DFT results

compound	system	theory	remark	electron affinity [eV]
AgCrP2Se6	atomically thin sheet, in-plane uniaxial ε = +3.6%, ⊥ shortest lattice translation	HSE06	-	4.3
ZrPtS2Se2	sheet, +3% uniaxial strain in its plane, at right angles to a shortest lattice vector, other dimensions held	TPSS	doubtful	4.8
GeS	atomically thin sheet, at the lattice parameters of GeSe	PBE	-	3.5
ordered In0.5Ga0.5Se0.75Te0.25	atomically thin sheet, under an in-plane biaxial strain of +3%	PBE	doubtful	4.4
GeSb2Se4	atomically thin sheet	LDA	doubtful	5.1
MnCl2	atomically thin sheet, at the lattice parameters of CoCl2	PBEsol	-	4.8
ordered AlSe0.5S0.5	atomically thin sheet, under an in-plane biaxial strain of -1.5%	PBEsol	doubtful	4.2
BiSb3S6	atomically thin sheet, in-plane uniaxial ε = +2%, ⊥ shortest lattice translation	PBE	doubtful	3.8
BiScTe3	atomically thin sheet	WC	doubtful	3.9
KI	atomically thin sheet, at the lattice parameters of TlI	PBEsol	-	1.7
NiClI	atomically thin sheet	PBE+U	doubtful	3.6
GeSe2	sheet	r2SCAN	-	5.7
ordered Mg0.5Cd0.5Cl2	atomically thin sheet, +4% in-plane uniaxial strain perpendicular to the shortest lattice vector, other dimensions fixed	r2SCAN	-	3.3
GaN	atomically thin sheet	PBE+D3	-	3.1
ordered MoS0.5Se1.5	atomically thin sheet	PBEsol	doubtful	4.1
ordered W0.5Mo0.5S2	atomically thin sheet, uniaxial strain of -0.75% parallel to the shortest primitive vector	PBE	-	4.1